Task: estimate the rev-vdW-DF2 result for the band of the Ge-H stretch of GeH2 bonded to two Si (the higher in wavenumber of 2 such; one mode per cell) at the reacting site before the step H* + H* → H2(g) (with one atom from each of two neighbouring top atoms that aren't dimerised (SiH-H and GeH-H); each site atom also has an outer H) on Si(001)-(2×1):H surface (lateral cell size 2.4 nm²).
Answer: harmonic wavenumber 2038 cm-1

Q: What does HSE06 at r2SCAN's lattice give for the Ge–N complex (GeSi–NO) in α-quartz silicon dioxide (charge 0, C1 symmetry, local vibrational mode: the only one, an asymmetric Si-N-Ge stretch, in a phonon gap) (remark: its lab check passed, but had no case like this)?
A: The harmonic wavenumber is 991 cm-1.

Task: estimate the HSE06 at r2SCAN's lattice result for the C–O complex (CN–ON) in beta-silicon nitride (charge 0, Cs symmetry, local vibrational mode: the only one, mainly a stretch of Si-C).
Answer: harmonic wavenumber 1196 cm-1

Q: What does rev-vdW-DF2 give for the band of the Si-C stretch of CH3 bonded to Si (mixed with the rock of CH3 bonded to Si; 2 modes per cell) at the reacting site after the step O-H* + SiMe2(NMe2)2 → O-SiMe2(NMe2)* + HNMe2 on hydroxylated monoclinic HfO2(-111), with 2.3 terminal OH and 2.3 bridging OH per nm² (1.3 nm² cell) (remark: such values missed their lab check in r2SCAN+rVV10; the product may have lower forms)?
A: The harmonic wavenumber (intensity-weighted mean) is 666 cm-1.